Relaxed structures from a DFT study of one N atom on free-standing monolayer 1H-WS2 with two S vacancies, one in each face and as close as they can be

They can include metastable forms, forms that only their symmetry keeps from distorting, and reference structures, such as a clean host or a free molecule. Many lattices were held, and may come from another functional. Learned potentials proposed many of the starting structures, and made any amorphous part.

A sheet (1 N, 52 S and 27 W atoms, net moment 3 μB), relaxed in r2SCAN+rVV10:
80
Lattice="14.2861 8.2481 0 -14.2861 8.2481 0 0 0 17" pbc="T T F"
S -4.753 2.743 6.35
S -3.167 5.47 6.35
S 7.963 8.254 6.349
S -1.545 2.637 6.358
S 1.542 2.637 6.359
S 4.749 2.743 6.352
S -9.56 5.519 6.357
S -6.359 5.502 6.352
S -0.002 5.461 6.355
S 3.162 5.47 6.35
S 6.354 5.502 6.352
S 9.555 5.518 6.356
S -4.765 8.248 6.353
S -1.589 8.241 6.352
S 1.584 8.241 6.352
S 4.759 8.248 6.353
S -11.233 8.266 6.361
S -7.969 8.254 6.351
S 11.229 8.266 6.359
S -6.346 11.002 6.352
S -3.157 11.021 6.351
S -0.002 11.011 6.352
S 3.152 11.021 6.352
S 6.34 11.003 6.352
S -1.512 13.843 6.363
S 1.508 13.843 6.364
W -1.419 0.821 7.914
W 1.416 0.82 7.916
W -3.158 3.627 7.908
W -0.002 3.604 7.911
W 3.153 3.627 7.909
W -6.35 3.665 7.907
W 6.346 3.666 7.908
W -11.167 6.446 7.916
W -7.957 6.423 7.909
W -4.759 6.405 7.907
W -1.587 6.396 7.908
W 1.582 6.396 7.908
W 4.754 6.405 7.907
W 7.952 6.423 7.908
W 11.162 6.446 7.913
W -9.569 9.167 7.91
W -6.363 9.165 7.908
W -3.171 9.174 7.907
W -0.002 9.166 7.908
W 3.166 9.174 7.908
W 6.358 9.165 7.907
W 9.564 9.168 7.907
W -4.749 11.926 7.909
W -1.566 11.949 7.91
W 1.561 11.949 7.911
W 4.744 11.927 7.91
W -0.002 14.862 7.921
S -1.55 2.645 9.465
S 1.545 2.646 9.466
S -4.754 2.744 9.464
S 4.75 2.744 9.466
S -9.555 5.516 9.466
S -6.357 5.502 9.464
S -3.168 5.471 9.465
S -0.003 5.464 9.463
S 3.163 5.471 9.466
S 6.353 5.502 9.464
S 9.551 5.517 9.464
S -4.764 8.248 9.461
S -1.589 8.241 9.464
S 1.584 8.24 9.464
S 4.76 8.248 9.461
S -11.223 8.268 9.468
S -7.967 8.254 9.467
S 7.963 8.255 9.465
S 11.218 8.269 9.464
S -6.346 11.002 9.464
S -3.158 11.018 9.466
S -0.003 11.008 9.467
S 3.154 11.018 9.467
S 6.342 11.002 9.464
S -1.521 13.83 9.467
S 1.515 13.831 9.469
N -0.01 16.445 10.651

A sheet (1 N, 52 S and 27 W atoms, net moment 3 μB), relaxed in r2SCAN+rVV10:
80
Lattice="14.2861 8.2481 0 -14.2861 8.2481 0 0 0 17" pbc="T T F"
S -1.544 2.662 6.181
S 1.542 2.662 6.182
S -4.752 2.765 6.177
S 4.749 2.766 6.176
S -9.557 5.538 6.181
S -6.357 5.524 6.178
S -3.166 5.494 6.178
S -0.002 5.488 6.182
S 3.162 5.495 6.178
S 6.354 5.525 6.179
S 9.554 5.538 6.181
S -11.231 8.288 6.18
S -7.968 8.276 6.177
S -4.763 8.272 6.181
S -1.587 8.266 6.18
S 1.584 8.266 6.18
S 4.76 8.272 6.182
S 7.964 8.277 6.177
S 11.227 8.287 6.18
S -6.345 11.024 6.179
S -3.154 11.044 6.178
S -0.001 11.036 6.179
S 3.152 11.044 6.179
S 6.342 11.024 6.179
S -1.515 13.863 6.181
S 1.513 13.863 6.181
W -1.419 0.84 7.734
W 1.417 0.84 7.734
W -3.155 3.65 7.735
W -0.001 3.628 7.736
W 3.153 3.65 7.734
W -6.349 3.688 7.734
W 6.346 3.687 7.734
W -7.956 6.444 7.734
W -4.758 6.429 7.734
W -1.586 6.421 7.735
W 1.582 6.421 7.736
W 4.755 6.429 7.735
W 7.953 6.444 7.735
W -11.166 6.468 7.735
W 11.163 6.468 7.736
W -9.57 9.189 7.733
W -6.362 9.187 7.735
W -3.17 9.198 7.735
W -0.001 9.191 7.736
W 3.167 9.198 7.736
W 6.359 9.188 7.735
W 9.567 9.189 7.734
W -4.748 11.948 7.735
W 4.745 11.949 7.735
W -1.564 11.976 7.736
W 1.562 11.976 7.736
W -0.001 14.883 7.734
S -1.546 2.662 9.288
S 1.544 2.663 9.289
S -4.752 2.766 9.291
S 4.749 2.766 9.29
S -9.556 5.539 9.289
S -6.357 5.524 9.289
S -3.167 5.494 9.292
S -0.002 5.487 9.29
S 3.164 5.494 9.292
S 6.354 5.524 9.29
S 9.554 5.538 9.289
S -11.228 8.288 9.288
S -7.968 8.276 9.29
S -4.764 8.271 9.289
S -1.589 8.265 9.292
S 1.585 8.266 9.292
S 4.761 8.271 9.29
S 7.965 8.276 9.292
S 11.226 8.289 9.289
S -6.346 11.025 9.291
S -3.155 11.044 9.293
S -0.001 11.036 9.293
S 3.153 11.044 9.293
S 6.343 11.025 9.291
S -1.514 13.863 9.289
S 1.512 13.863 9.289
N -14.276 8.242 10.824

A sheet (1 N, 52 S and 27 W atoms, net moment 1 μB), relaxed in r2SCAN+rVV10:
80
Lattice="14.2861 8.2481 0 -14.2861 8.2481 0 0 0 17" pbc="T T F"
S -1.586 2.737 6.926
S 1.558 2.708 6.917
S 4.76 2.748 6.915
S -4.764 2.755 6.938
S -6.356 5.503 6.927
S -3.179 5.506 6.926
S -0.005 5.482 6.937
S 3.17 5.492 6.916
S 6.357 5.502 6.918
S 9.549 5.513 6.934
S -11.16 8.242 6.916
S -7.944 8.247 6.917
S -1.588 8.245 6.929
S 1.587 8.24 6.925
S 4.766 8.244 6.925
S -4.764 8.254 6.927
S 7.948 8.254 6.925
S 11.164 8.278 6.938
S -6.342 11.003 6.919
S -3.164 11.005 6.925
S 0.004 10.994 6.935
S 3.179 10.991 6.924
S 6.347 11 6.929
S -1.535 13.78 6.937
S 1.579 13.756 6.923
S 4.746 13.752 6.937
W -1.614 0.977 8.532
W -0.008 3.641 8.497
W -6.357 3.672 8.49
W -3.175 3.684 8.491
W 3.161 3.656 8.468
W 6.352 3.668 8.474
W -7.944 6.422 8.486
W -4.767 6.42 8.487
W -1.594 6.414 8.491
W 1.589 6.406 8.485
W 4.761 6.405 8.479
W 7.944 6.421 8.484
W 11.141 6.433 8.496
W -12.726 9.146 8.473
W -9.538 9.158 8.468
W -6.358 9.17 8.48
W -3.174 9.171 8.486
W 0.002 9.156 8.488
W 3.176 9.158 8.485
W 6.354 9.163 8.486
W 9.53 9.163 8.493
W -4.753 11.918 8.484
W -1.585 11.922 8.491
W 1.602 11.906 8.488
W 4.757 11.91 8.491
W 0.041 14.616 8.527
W 3.15 14.67 8.496
N 14.252 8.23 9.099
S 1.583 2.695 10.044
S 4.756 2.746 10.022
S -4.768 2.756 10.045
S -9.533 5.505 10.046
S -6.358 5.507 10.048
S 0.001 5.489 10.046
S 3.175 5.48 10.04
S 6.353 5.496 10.038
S 9.537 5.507 10.04
S -1.589 8.248 10.048
S 1.59 8.238 10.045
S 4.765 8.237 10.04
S 7.94 8.249 10.05
S -11.16 8.272 10.044
S -7.953 8.258 10.041
S -4.77 8.258 10.042
S -6.35 11.003 10.038
S -3.171 11.003 10.049
S 0.003 10.991 10.042
S 6.347 10.996 10.049
S -1.6 2.756 10.085
S -3.183 5.511 10.055
S 11.127 8.25 10.075
S 3.179 10.985 10.052
S 1.584 13.734 10.081
S -1.575 13.762 10.072
